DFT results

an isolated pair of neutral Cl and Sn atoms, lowest electronic state found, relative to the separate atoms | scalar-relativistic CCSD(T) (remark: not checked against measurements) | energy relative to the separated atoms at R = 1 Å: 136.4 eV | energy relative to the separated atoms at R = 1.1 Å: 91.56 eV | energy relative to the separated atoms at R = 1.2 Å: 61.66 eV | energy relative to the separated atoms at R = 1.3 Å: 40.91 eV | energy relative to the separated atoms at R = 1.4 Å: 26.32 eV | energy relative to the separated atoms at R = 1.5 Å: 16.11 eV
oxygen–indium neutral-atom pair in isolation, lowest electronic state found, relative to the separate atoms | scalar-relativistic r2SCAN (remark: not checked against measurements) | energy relative to the separated atoms at R = 0.2 Å: 7380.1 eV | energy relative to the separated atoms at R = 0.25 Å: 4562.6 eV | energy relative to the separated atoms at R = 0.3 Å: 2983.9 eV | energy relative to the separated atoms at R = 0.35 Å: 2058.9 eV | energy relative to the separated atoms at R = 0.4 Å: 1481.4 eV | energy relative to the separated atoms at R = 0.45 Å: 1086.6 eV
nitrogen–calcium neutral-atom pair in isolation, lowest electronic state found, relative to the separate atoms | scalar-relativistic CCSD(T) (remark: not checked against measurements; less sure, as one determinant describes the pair poorly) | energy relative to the separated atoms at R = 0.9 Å: 41.00 eV
carbon–gallium neutral-atom pair in isolation, lowest electronic state found, relative to the separate atoms | scalar-relativistic CCSD(T) (remark: not checked against measurements) | energy relative to the separated atoms at R = 1.5 Å: 0.178 eV | energy relative to the separated atoms at R = 1.6 Å: -1.350 eV
isolated system of two neutral scandium atoms, lowest electronic state found, relative to the separate atoms | scalar-relativistic PBE0 (remark: not checked against measurements) | energy relative to the separated atoms at R = 0.5 Å: 904.5 eV | energy relative to the separated atoms at R = 0.6 Å: 534.9 eV | energy relative to the separated atoms at R = 0.7 Å: 317.3 eV | energy relative to the separated atoms at R = 0.8 Å: 188.1 eV | energy relative to the separated atoms at R = 0.9 Å: 118.5 eV | energy relative to the separated atoms at R = 1 Å: 78.27 eV
an isolated pair of neutral N and Cd atoms, lowest electronic state found, relative to the separate atoms | scalar-relativistic MP2 (remark: not checked against measurements) | energy relative to the separated atoms at R = 1 Å: 51.17 eV | energy relative to the separated atoms at R = 1.1 Å: 32.58 eV | energy relative to the separated atoms at R = 1.2 Å: 20.69 eV | energy relative to the separated atoms at R = 1.3 Å: 13.45 eV | energy relative to the separated atoms at R = 1.4 Å: 8.047 eV | energy relative to the separated atoms at R = 1.5 Å: 4.897 eV
chlorine–bromine neutral-atom pair in isolation, lowest electronic state found, relative to the separate atoms | scalar-relativistic LDA (remark: not checked against measurements) | energy relative to the separated atoms at R = 0.5 Å: 1162.8 eV | energy relative to the separated atoms at R = 0.6 Å: 644.6 eV | energy relative to the separated atoms at R = 0.7 Å: 390.3 eV | energy relative to the separated atoms at R = 0.8 Å: 252.2 eV | energy relative to the separated atoms at R = 0.9 Å: 166.3 eV | energy relative to the separated atoms at R = 1 Å: 109.0 eV
nitrogen–selenium neutral-atom pair in isolation, lowest electronic state found, relative to the separate atoms | scalar-relativistic Hartree-Fock (remark: not checked against measurements) | energy relative to the separated atoms at R = 0.125 Å: 11208.5 eV | energy relative to the separated atoms at R = 0.15 Å: 8065.4 eV | energy relative to the separated atoms at R = 0.2 Å: 4614.0 eV | energy relative to the separated atoms at R = 0.25 Å: 2941.2 eV | energy relative to the separated atoms at R = 0.3 Å: 2008.1 eV | energy relative to the separated atoms at R = 0.35 Å: 1373.7 eV